Simulation summary

At the ωB97X-D3(BJ) level, the encounter complex of In(CH3)3 and HN(CH3)2 in the gas-phase protolysis yielding In(N(CH3)2)(CH3)2 and CH4 (in the singlet electronic state) shows a scissile In–C bond distance of 2.17 Å, a MBO(In–C) for the bond broken during the reaction of 1.03, a scissile H–N bond distance of 1.01 Å, a MBO(H–N) for the bond broken during the reaction of 0.96, a r(In–N) for the bond made in the reaction of 2.38 Å and an In–N Mayer BO (bond made in the reaction) of 0.24.
At the ωB97X-D3(BJ) level, the reactant complex (RC) of the protolysis In(CH3)2(NH2)(g) + NH3(g) → In(CH3)(NH2)2(g) + CH4(g) (in the singlet electronic state) shows a scissile In–C bond distance of 2.15 Å, a MBO(In–C) for the bond broken during the reaction of 1.04, a scissile H–N bond distance of 1.01 Å, a MBO(H–N) for the bond broken during the reaction of 0.97, a r(In–N) for the bond made in the reaction of 2.39 Å and an In–N Mayer BO (bond made in the reaction) of 0.28.